DFT results

## uncovered Ru(0001) surface, reaction Cl* + SiMe3* → SiMe3Cl (ligand's removal by a reducing agent's fragment; following SiMe3Cl → SiMe3* + Cl*; the grafted Si is bonded to three Ru of the surface), surface supercell of 1.01 nm²
r2SCAN+rVV10 results
Si-Cl distance at the transition state (a bond that the reaction forms): 2.38 Å
Si-Ru distance at the transition state (a bond that the reaction breaks, shortest of 3): 3.31 Å
Si-Ru distance at the transition state (a bond that the reaction breaks, longest of 3): 4.02 Å
Cl-Ru distance at the transition state (a bond that the reaction breaks, shortest of 3): 2.51 Å
Cl-Ru distance at the transition state (a bond that the reaction breaks, longest of 3): 3.73 Å
C-Ru distance at the transition state (a bond that the reaction breaks, shorter of two): 3.83 Å

## CHCHCCHCHC(ads) → CCHCHCCHC(ads) + H(ads) on the Ni(111) surface
harmonic transition-state theory on r2SCAN+rVV10//rev-vdW-DF2 results
remark: the same calculation in rev-vdW-DF2 missed its lab check on barriers
log10 of the forward rate constant in s⁻¹ (200 °C): 7.2
log10 of the forward rate constant in s⁻¹ (300 °C): 8.4
log10 of the forward rate constant in s⁻¹ (400 °C): 9.2
log10 of the backward rate constant in s⁻¹ (300 °C, per site at unit coverages): 8.4